Task: estimate the PBE result for K4Pd2Sn9 (space group #107).
Answer: magnetic moment per atom 0.00 μB/atom

Task: estimate the PBE result for LaIr4B4 (space group P42/n).
Answer: ρ 13.25 g/cc, formation energy with respect to competing phases -53 meV/atom, cohesive energy (E_coh) 7.08 eV per atom and total density of states (TDOS) at E_F 0.27 per eV per atom

Q: What does r²SCAN give for cubic perovskite BeF3Rb?
A: The magnetic moment per atom is 0.00 μB/atom.

Task: estimate the r²SCAN result for Ag2CoF6 (space group #7).
Answer: magnetic moment per atom 0.00 μB/atom

Q: What does r²SCAN give for Be4MoNb (space group #164)?
A: The cell volume per atom is 11.0 A^3/atom.

Task: estimate the HSE06 result for N2Na2Si (space group #72).
Answer: formation energy -0.65 eV per atom

Q: What does HSE06 give for BeHF (space group P-4)?
A: The computed direct gap E_g^dir is 8.11 eV.

Q: What does r²SCAN give for BaSrMn2P4 (space group Amm2)?
A: The largest local moment is 3.75 Bohr magnetons, the μ_0M is 0.00 T, the absolute value of the spin polarization at E_F is 0.0 % and the energy of the lowest non-ferromagnetic order relative to the ferromagnetic state is -496 meV per magnetic atom.

Q: What does r²SCAN give for Cu3O2Rb (space group #15)?
A: The cell volume per atom is 20.5 A^3/atom.

Task: estimate the PBEsol result for LiCuZr2S4 (space group P2/m).
Answer: ρ 4.83 g/cc and total density of states (TDOS) at E_F 0.32 per eV per atom

Task: estimate the HSE06 result for O6PaTh2 (space group #164).
Answer: largest local moment 0.81 Bohr magnetons, μ_0M 0.09 T and energy of the lowest non-ferromagnetic order relative to the ferromagnetic state 16 meV per magnetic atom

Q: What does HSE06 with spin-orbit coupling give for BiITe (space group #156)?
A: The difference between the direct and fundamental band gaps (HSE06+SOC) is 0.02 eV and the E_g(HSE06) − E_g(HSE06+SOC) is 1.26 eV.